First-principles data

- the aqueous cleavage of the Zr-O bond of Zr(OH)3-OSi(OH)3 (a cluster model of a silicate of Zr) by H2O2 (keeping its O-O bond), 3 further explicit waters, etchant at 1 mol/L, a path on which the metal first binds the new group: LC-ωPBE-D3(BJ)/SMD//B3LYP-D4 (remark: this method missed its lab check; the change with temperature is unreliable; the metal has fewer neighbors than in many solids, so may react far more easily than its film; the metal may hold too few waters; ωB97M-V's barriers on metals are below measured ones; forms with a further bridge, which can be much lower, were left out) log10 of the reaction rate per bond in 1/s from the Eyring equation at 80 °C with 1 M etchant 6.4
- reaction of HF(aq) with the low-k SiOCH model cluster Si(CH3)3-CH3 that cleaves the Si–C bond, reactants plus 3 explicit H2O, etchant conc. 1 M, direct non-adduct route: ωB97M-V/C-PCM//B3LYP-D4 (remark: this method missed its lab check; the change with temperature is unreliable) log10 of the reaction rate per bond in 1/s from the Eyring equation at 80 °C with 1 M etchant -14.5
- splitting of the Si–N linkage of Si(OSiH3)2(OH)-NHSiH3 (a molecular model of silicon oxynitride) by a molecule of H3PO4 in aqueous media, microsolvated by 3 extra waters, 1 mol/L etchant, associative route: PBE0-D3(BJ)/SMD//B3LYP-D4 (remark: this method missed its lab check; the change with temperature is unreliable; ωB97M-V's Si-N barriers are far below those from measured etch rates) log10 of the reaction rate per bond in 1/s from the Eyring equation at 80 °C with 1 M etchant 5.1, log10 of the reaction rate per bond in 1/s from the Eyring equation at 160 °C with 1 M etchant 4.6
- the aqueous cleavage of the Si-Ge bond of SiH(GeH3)(OH)-GeH3 (a cluster model of SiGe) by OH⁻, 3 further explicit waters, etchant at 1 mol/L, associative path: r²SCAN-D4/SMD//B3LYP-D4 (remark: this method missed its lab check; the change with temperature is unreliable; ωB97M-V's barriers for Ge and SiGe are far above those from measured etch rates) log10 of the reaction rate per bond in 1/s from the Eyring equation at 80 °C with 1 M etchant 4.7
- aqueous oxidation of the Ge-Ge bond of GeH3-GeH3 (a cluster model of germanium) by peracetic acid, single-step oxidation in 1 M etchant, 3 extra water molecules treated explicitly: r²SCAN-D4/SMD//B3LYP-D4 (remark: this method missed its lab check; the change with temperature is unreliable; B3LYP-D4 and ωB97M-V disagree, so the saddle may be misplaced; ωB97M-V's barriers for Ge and SiGe are far above those from measured etch rates) log10 of the reaction rate per bond in 1/s from the Eyring equation at 80 °C with 1 M etchant -2.6
- cleavage of the Ge–Ge bond in Ge(OH)3-GeH3 (Ge cluster model) by HF in aqueous solution, microsolvated by 3 extra waters, 1 mol/L etchant, associative route: ωB97M-V/C-PCM//B3LYP-D4 (remark: this method missed its lab check; the change with temperature is unreliable; ωB97M-V's barriers for Ge and SiGe are far above those from measured etch rates) log10 of the reaction rate per bond in 1/s from the Eyring equation at 80 °C with 1 M etchant -12.8
- Si–N bond cleavage in Si(NH2)2F-NHSiH3 (silicon nitride cluster model) via acid hydrolysis with aqueous H3O⁺, microsolvated by 4 extra waters, 1 mol/L etchant, associative route: LC-ωPBE-D3(BJ)/SMD//B3LYP-D4 (remark: this method missed its lab check; the change with temperature is unreliable; probably overstates the barrier, as another protonated group would leave first; ωB97M-V's Si-N barriers are far below those from measured etch rates) log10 of the reaction rate per bond in 1/s from the Eyring equation at 80 °C with 1 M etchant 7.4, log10 of the reaction rate per bond in 1/s from the Eyring equation at 160 °C with 1 M etchant 8.1
- reaction in water of the HF2⁻ anion with the silicon nitride model compound Si(NH2)2F-NHSiH3 to break the Si–N bond, no further explicit waters, etchant at 1 mol/L, associative path: PBE0-D3(BJ)/SMD//B3LYP-D4 (remark: this method missed its lab check; the change with temperature is unreliable; probably overstates the barrier, as another protonated group would leave first; with so few waters the separated reactants lie too high, so the etchant seems too reactive; ωB97M-V's Si-N barriers are far below those from measured etch rates) log10 of the reaction rate per bond in 1/s from the Eyring equation at 80 °C with 1 M etchant 4.6